* stannous oxide in Pmc21, No. 26, gap: HSE06, wavelength: 589, thickness: 500: r2SCAN with independent particles and HSE06's gap high-frequency dielectric constant ε_∞ in the independent-particle approximation 6.67
* BiCd2VO6 in Cmc21, No. 36: DFT-r2SCAN electronic part of the relative permittivity (ε_el) 4.68, lowest zone-centre optical mode frequency 52 cm-1, frequency of the highest optical mode at the Γ point (LO–TO splitting included) 910 cm-1, average frequency of the IR-active modes 136 cm-1
* AuZnAl in F-43m, No. 216: DFT-r2SCAN lowest plasma energy ħω_p over all polarisations 8.78 eV, solar absorptance α_s (flat surface) 16 %, plasmonic quality factor −ε_1/ε_2 at 633 nm 4.11, reflectance (633 nm) 90 %, visible light transmission (VLT) at 10 nm film thickness 47 %, polarization contrast in reflectance at 633 nm 0 points
* KNa3H4 in Pm-3m: rev-vdW-DF2 ΔH_f -0.22 eV/atom
* CaZn3 in P63/mmc: DFT-r2SCAN ΔH_f -0.20 eV/atom
* ferroelectric LiNbO3 in R3c: DFT-HSE06 computed min. direct gap 5.12 eV; vs measured: smallest direct gap = 3.9 eV (single crystal, 298 K, direct transition)
* TlAs in P21/m: DFT-r2SCAN ρ_calc 8.04 g/cc, cohesive energy per atom 2.49 eV/atom, density of states at the Fermi level 0.278 per eV per atom
* Hg2Cd in I4/mmm, (310) surface: DFT-r2SCAN work function Φ 4.06 eV
* Cs3PO2S2 in Pnma, No. 62: DFT-r2SCAN ρ_calc 3.72 g/cc, ΔE vs. competing phases 16 meV/atom, cohesive energy per atom 3.92 eV/atom
* BaCu2 in Cmcm, No. 63: DFT-r2SCAN net magnetic moment μ 0.00 μB per atom
* CsInCl4 in P42/nmc, No. 137: DFT-HSE06 computed min. direct gap 5.10 eV
* AcTeBr in P4/nmm, No. 129: r2SCAN+rVV10, quasi-harmonic to first order average linear CTE at 300 K (r2SCAN) 14.0 ×10⁻⁶ K⁻¹, average linear thermal expansion coefficient from 300 to 1000 K calculated with r2SCAN 14.1 ×10⁻⁶ K⁻¹, mode-averaged Grüneisen parameter at 300 K calculated with the r²SCAN functional 1.82, r2SCAN thermal pressure coefficient at 300 K 2.23 MPa/K
* GaAl4GeSb4 in I-4, No. 82: DFT-r2SCAN ΔH_f -0.15 eV/atom
* PbPtTe in P213, No. 198: r2SCAN+rVV10 net magnetic moment μ 0.00 μB per atom
* RbIF2 in R-3m, No. 166: r2SCAN+rVV10 ρ_calc 4.44 g/cc, cohesive energy per atom 2.99 eV/atom
* ordered Ba0.25Sr0.5Ca0.25 in P4/mmm, No. 123: isotropic Eliashberg theory in PBEsol T_c (isotropic Migdal–Eliashberg) 0.0 K